Calculated properties

crystal & symmetry & system & functional & remark & result \\
\hline
Lu3ScIn4 & I4/mmm & - & optPBE-vdW & - & DOS within ~0.4 eV of EF 0.797 states/eV per atom; enthalpy of mixing ΔH_mix from the P4/mmm end members ScIn and LuIn 6.332 meV/atom \\
In3Cr2NiO6 & C2/m & - & r²SCAN & not the ground state & DOS within ~0.4 eV of EF 0.380 states/eV per atom; spin polarization P close to the Fermi level 92.67 %; Γ-point frequency of the computational cell's topmost phonon branch 573.6 cm-1; maximum atom-resolved spin moment 2.445 μ_B; enthalpy of mixing ΔH_mix from the R-3m end members InCrO₂ and InNiO₂ -10.32 meV/atom \\
Ta6Ag3Au & Amm2 & - & GGA-PBEsol & - & DOS within ~0.4 eV of EF 0.584 states/eV per atom; arithmetic mean of the Voigt and Reuss shear moduli 72.95 GPa; Hill Young's modulus EH 194.1 GPa; Γ-point frequency of the computational cell's topmost phonon branch 185.1 cm-1; enthalpy of mixing ΔH_mix from the I4/mmm end members Ta₃Au₂ and Ta₃Ag₂ -5.211 meV/atom; Poisson's ratio νH in the Hill approximation 0.330 \\
PbSiGe₄ & Cc & - & AM05 & - & DOS within ~0.4 eV of EF 0.056 states/eV per atom \\
Al₂Ir₃Mn & P-3m1 & - & HSE06 & - & DOS within ~0.4 eV of EF 0.194 states/eV per atom; spin polarization P close to the Fermi level 39.37 %; maximum atom-resolved spin moment 4.147 μ_B \\
V₂TiC₂N & C2 & - & HSE03 & - & DOS within ~0.4 eV of EF 0.428 states/eV per atom; enthalpy of mixing ΔH_mix from the Immm end members Ti₃C₂N and V₃C₂N 19.11 meV/atom \\
CaF2-type NiSi₂ & - & - & r2SCAN+rVV10 & - & DOS within ~0.4 eV of EF 0.269 states/eV per atom \\
Ag₂Pt₃Pd₃ & C2/m & - & r2SCAN+D3(BJ)-ATM & - & DOS within ~0.4 eV of EF 0.892 states/eV per atom \\
Ga5AlN4As2 & P3m1 & on the lattice of Ga5AlN4P2 & HSE06 & - & DOS within ~0.4 eV of EF 0.069 states/eV per atom \\
Ta₆C₅ & C2/m & (001) in-plane biaxial strain of +2% & r2SCAN+SOC & - & DOS within ~0.4 eV of EF 0.317 states/eV per atom; E_strain 15.39 meV/atom; mean biaxial stress (tension positive) 10.07 GPa \\
CaCdCu4O6 & Pmm2 & +3% biaxial strain in the (100) plane & r2SCAN+SOC & - & DOS within ~0.4 eV of EF 0.294 states/eV per atom; E_strain 7.262 meV/atom; mean biaxial stress (tension positive) 3.181 GPa \\
W₃Mo₃Nb₄Ta₂ & Cm & - & GGA-PBEsol & - & DOS within ~0.4 eV of EF 0.719 states/eV per atom; arithmetic mean of the Voigt and Reuss shear moduli 84.32 GPa; Hill Young's modulus EH 227.1 GPa; Γ-point frequency of the computational cell's topmost phonon branch 269.4 cm-1; enthalpy of mixing ΔH_mix from the P2/m end members TaNb₂Mo₃ and TaNb₂W₃ -1.353 meV/atom; Poisson's ratio νH in the Hill approximation 0.346 \\
Cr₂MnMo₃V₆ & Cmmm & - & r²SCAN & - & DOS within ~0.4 eV of EF 0.761 states/eV per atom \\
Zn₄Au₂Pt₃Rh₃ & I4/mmm & under uniaxial strain of -2.4% in the [001] direction, other dimensions fixed & r2SCAN+SOC & - & DOS within ~0.4 eV of EF 0.635 states/eV per atom \\
Ru₂NbTa & Imma & - & LDA & - & DOS within ~0.4 eV of EF 0.921 states/eV per atom \\
SrLi & P4/mmm & - & LDA & - & DOS within ~0.4 eV of EF 0.946 states/eV per atom \\